Si0.5Ge0.5(100)-(2×1), with one H on each dimer atom, etch step (*Ge)(*GeH)(*Si)SiF + HF(g) + H2O(g) → (*Ge)(*Si)SiF2 + *GeH2 + H2O(g) (HF breaking the Si-Ge dimer bond, with H2O as the proton's relay), at a site where one Si atom starts bonded to F at 1.61, Si at 2.36, Ge at 2.39, Ge at 2.45 Å, 1.22 nm² cell by ωB97M-V//r²SCAN+rVV10 (remark: r2SCAN+rVV10 missed its lab check on barriers; a higher saddle may lie on the way; a lower path may exist; one random arrangement of the alloy; the saddle covers only a later part of the step) => forward activation barrier starting from the adsorbed reactant 0.95 eV, ΔETS (relative to the separated reactants) 0.10 eV
bare TiN(100), reaction Si(nBu)(OH)3 → C4H11O3Si* + H* (by O-H scission, with the H going to the surface's N; Si(nBu)(OH)3 = butyltrihydroxysilane), 1.16 nm² cell by optB88-vdW//r²SCAN+rVV10 (remark: r2SCAN+rVV10 missed its lab check on barriers) => ETS − EIS, with the adsorbed state as initial state (IS) 0.48 eV, saddle-point energy relative to the isolated reactants -1.43 eV
amorphous HfO2 surface with an OH density of 6.7 nm⁻², reaction O-H* + Ta(NMe2)5 → O-Ta(NMe2)4* + HNMe2 (first ligand exchange), 1.19 nm² cell by r²SCAN+rVV10 (remark: this method missed its lab check on barriers; a barrierless path may exist; a more strongly bound state lies off this path; one patch of a glass that a learned potential made) => surface reaction barrier from the adsorbed reactant, E_act 0.15 eV
α-cristobalite SiO2(101) with single silanols (one OH per surface Si) at 4.9 per nm², reaction O-SiMe2(NMe2)* + H → O-SiMe2(NMeCH2)* + H2 (hydrogen abstraction by a radical; following O-H* + SiMe2(NMe2)2 → O-SiMe2(NMe2)* + HNMe2; the grafted Si is bonded to one O of the surface), 1.63 nm² cell by HSE06-D3(BJ)//r²SCAN+rVV10 (remark: not checked against measurements) => surface reaction barrier from the adsorbed reactant, E_act 0.12 eV, energy of the transition state above the separated reactants 0.17 eV, reverse barrier from the adsorbed products 0.50 eV, Ea,overall incl. desorption (largest energy increase from any state to a later one) 0.17 eV
Si(110):Cl, reaction P(SiH3)3(g) + Cl* → P(SiH3)2* + SiH3Cl(g) (exchange with a surface group; the two bonds swap partners) at a surface Si atom, 1.25 nm² cell by ωB97M-V//r²SCAN+rVV10 (remark: not checked against measurements; includes the strain of a crowded layer; the saddle may be that of another motion) => surface reaction barrier from the adsorbed reactant, E_act 3.31 eV, energy of the transition state above the separated reactants 2.85 eV, reverse barrier from the adsorbed products 2.71 eV, Ea,overall incl. desorption (largest energy increase from any state to a later one) 3.31 eV
a-Al2O3 surface, F surface density 7.2 nm⁻², ligand transfer F* + SiHCl(CH3)2 → H* + SiFCl(CH3)2, which hands H to a top Al atom (originally bonded to 2 O and 2 F), 1.11 nm² cell by RPBE//r²SCAN+rVV10 (remark: r2SCAN+rVV10 missed its lab check on barriers; one patch of a glass that a learned potential made; the barrier may be largely the molecule's release from another site; the surface is metastable, as it has a lower form) => forward activation barrier starting from the adsorbed reactant 1.04 eV, ΔETS (relative to the separated reactants) 0.99 eV, reverse barrier from the adsorbed products 0.43 eV, Ea,overall (largest rise from any state to a later one, incl. desorption) 1.04 eV
vitreous Al3O3N, reaction Al-O + H2O → Al-OH + H-O of one molecule with one Al-O bond, at the bond with the lowest transition state found by r²SCAN+rVV10 (remark: barely checked against measurements; a learned potential made the glass; probably about 0.2 eV too low, to judge by coupled cluster on molecules; the search is unsure in glasses with a metal; the molecule may have easier ways to react; a higher saddle may lie on the way; includes the molecule's move from another atom, where it may react more easily) => Ea (from the molecule's lowest state next to the bond) 0.19 eV
NH2/NH-terminated amorphous Si3N4 (4.3 NH2/nm², 4.3 NH/nm²), reaction [C5H7O2]* + Ru(EtCp)(dmpd) → dmpd* + [C5H7O2]Ru(EtCp) (Ru(EtCp)(dmpd) = (2,4-dimethylpentadienyl)(ethylcyclopentadienyl)ruthenium) at a full inhibitor layer of acetylacetone (enol) (bound by Hacac + NH2* → C5H7O2* + NH3; 3.4 per nm²), less one molecule per cell,, 1.16 nm² cell by optB88-vdW//r²SCAN+rVV10 (remark: not checked against measurements; crowded by its periodic images; from a constrained structure, not a true saddle; its edge-sharing tetrahedra may be unusually reactive; one patch of a glass that a learned potential made; the slab has a lower form) => ETS − EIS, with the adsorbed state as initial state (IS) 7.08 eV